First-principles data

HISS gives Si substituting for Hf in ferroelectric orthorhombic HfO₂ (spin magnetic moments of 1 and 0 μB in charge states -1 and -2, respectively) (remark: such values missed their lab check) an E_rel (q = -1, from the q = -2 geometry) of 1.51 eV, a S (q = -1, from the q = -2 geometry) of 33, an effective phonon energy ħΩ in charge state -1, along the -1/-2 configuration coordinate of 42 meV, an E_rel (q = -2, from the q = -1 geometry) of 1.27 eV, a S (q = -2, from the q = -1 geometry) of 29 and an effective phonon energy ħΩ in charge state -2, along the -1/-2 configuration coordinate of 38 meV.

DD-PBE0 on HSE06 geometries predicts that the F–F complex (F_{O}–F_{O}) in ZrHfO₄ (No. 7) (polar orthorhombic phase, Hf and Zr in alternate (001) planes, charge +1, spin 1/2, on the O site with 1 Hf and 2 Zr at a mean 2.11 Å and the O site with 2 Hf and 1 Zr at a mean 2.11 Å, about C1 symmetry, nucleus: Zr with 7 O at 2.03 to 2.30 Å, 3.47 Å from the atom with the most spin) (remark: hardly checked against measurements for such a metal; this charge is never the stable one; much of the isotropic part may be the PAW potential's error; the isotropic part is numerically unsure by about 3 MHz; the orbital term is left out, and may be large; the isotropic part lacks core polarization) has an isotropic hyperfine parameter a for zirconium-91 of -6.64 MHz.

GGA-PBEsol gives perovskite SrZrO₃ with 2 substitutional La_Sr and 1 V_Sr in 8 formula units (lowest-energy ordering sampled, stress-free Pm structure, pseudocubic axes labeled so that a ≤ b ≤ c) (remark: not checked against measurements; includes local shifts around the defects) an average polar displacement of Zr along a of 0.000 angstrom, an average Zr polar off-centering along b of 0.014 angstrom and a mean Zr polar displacement ⟨u_c⟩ of 0.014 angstrom.

rev-vdW-DF2//r²SCAN+rVV10 gives the reaction O-Cu(acac)* + HCOOH → O-Cu(O2CH)* + Hacac (co-reactant's ligand exchange; following O-H* + Cu(acac)2 → O-Cu(acac)* + Hacac; the grafted Cu is bonded to one O of the surface) on α-cristobalite SiO2(101) with 4.9 single silanols per nm² (1.63 nm² cell) (remark: not checked against measurements) a pre-reaction adsorption energy, negative when bound of -0.88 eV, an energy of reaction between isolated reactants and isolated products of 0.94 eV, a reaction energy from separated reactants to separated products, best site found of 0.57 eV, a reaction energy from separated reactants to adsorbed products, before desorption of 0.06 eV and an E_des of the gaseous product of 0.88 eV.

harmonic transition-state theory on RPBE//rev-vdW-DF2 predicts that chlorine transfer to the surface (MoCl₃* → MoCl₂* + Cl*) on Si-terminated Mo₃Si(110) with an initial Si adatom density of 17.7 nm⁻² (supercell area of 1.35 nm²) (remark: the surface itself rearranges; an adsorbed state may be short-lived; the search may have missed a lower arrangement of the layer) has a log10 of the forward rate constant in s⁻¹ at 200 °C of 12.0, a log10 of the forward rate constant in s⁻¹ at 300 °C of 12.1, a log10 of the forward rate constant in s⁻¹ at 400 °C of 12.1 and a log10 of the reverse rate coefficient in s⁻¹ per surface site at 300 °C, for unit coverages of the reacting species of 5.6.

DD-RSH-CAM predicts that Cu substituting for La in hexagonal La₂O₃ (remark: less sure for a partly filled d or f shell; r2SCAN misplaces the host's 4f levels; a lower state may be missing; the host's gap may be too wide; this method missed its lab check) has a transition level ε(4-/2-) measured from the VBM of 5.69 eV and a transition level ε(4-/2-) measured down from the CBM of 0.54 eV.

HSE gives the Mg–O complex (Mg_{Ga}–O_{P}) in 3C-GaP (ground-state structure at each charge state q) (remark: not checked against measurements) a change in defect formation energy at -1.5% volumetric strain under hydrostatic deformation, charge state 0 of -115 meV, a change in defect formation energy at +1.5% volumetric strain under hydrostatic deformation, charge state 0 of 107 meV, a change in defect formation energy at -2% biaxial strain in the (001) plane, most favorable orientation, charge state 0 of -199 meV, a change in defect formation energy at +2% biaxial strain in the (001) plane, most favorable orientation, charge state 0 of 141 meV, a strain-induced shift in formation energy for the lowest-energy defect orientation, uniaxial stress along [110], -1% strain, q = 0 of -52 meV and a strain-induced shift in formation energy for the lowest-energy defect orientation, uniaxial stress along [110], +1% strain, q = 0 of 32 meV.

rev-vdW-DF2 gives the surface step Si₂H₆* + Cl* → SiH₃SiH₂* + HCl* on the Si-terminated TaSi₂(10-12) surface carrying 9.2 preadsorbed Cl per nm² (supercell area of 1.53 nm²) (remark: the layer has a lower arrangement that the search missed; the barrier may be too high, as the path starts above the reactants' lowest state; the surface itself rearranges; may include a further rebuilding of the surface; the layer is metastable) a TS Si···H distance (bond cleavage) of 1.87 angstrom, a H-Cl separation at the saddle point for the nascent bond of 1.71 angstrom, a magnitude of the TS imaginary frequency with the slab atoms held fixed of 883 cm-1, a Bader charge on the adsorbate in the transition state (net) of -0.23 e and a change in forward activation energy on including zero-point energy of -0.08 eV.

r²SCAN predicts that substitutional Ag at the Σ5(310)[001] symmetric tilt grain boundary in fcc Cu (one silver atom for every 0.20 nm² of grain boundary, elongated normal to it at 0 K with transverse dimensions constrained, 40-site bicrystal of least width 3.6 Å, boundaries separated by 12 Å, strain based on the clean bicrystal's length, positive values tensile) has a normal stress at 16.5% strain of 16.4 GPa and a normal stress at 17.25% strain of 16.4 GPa.

r²SCAN gives a suspended 1.32 nm diameter [100]-oriented nanowire of AlSc (No. 221) (24-atom Al₁₂Sc₁₂ repeat unit, axial transport at 300 K) (remark: not checked against measurements; magnetic here, unlike the bulk, perhaps spuriously) a ballistic conductance of 7.38 G₀, a specific ballistic conductance G_b/A of 0.418 ×10¹⁵ S/m², a Sharvin conductance per unit area relative to the bulk value of 1.10, a conductivity relative to bulk at the same constant relaxation time of 0.816 and a G↑/(G↑ + G↓) in the ballistic limit (↑ = majority spin) of 60 %.

HSE06 ΔSCF on r²SCAN+rVV10 geometries gives a surface Ga atom (bonded to 3 N, and to O of the adsorbate; 0.1 Å below the adsorbate-free surface's top heavy atom) beside intact adsorbed Mo(CO)6 on clean (10-10) surface of GaN (at a coverage of 1.01/nm²) (remark: its lab check passed, but had no case like this) an E_B(Ga 2p3/2) − E_B(substrate Ga 2p3/2) of 0.48 eV.

rev-vdW-DF2 predicts that the band of the C-H stretch of CH bonded to two C and Ru (10 modes per cell) at the reacting site after the step RuCp2 → Ru(C5H5)* + C5H5* on p(2×2)-O on Ru(0001) at a quarter monolayer in hcp hollows (1.0 nm² surface cell) (remark: not checked against measurements; another conformer than in r2SCAN+rVV10; the product may have lower forms) has a per-cell infrared absorption intensity for light polarized normal to the surface of 2.4 km/mol.